First-principles data

crystal	symmetry	functional	theoretical energy band gap [eV]
Ga2AlB2As5	Cm	DFT (LDA)	0.4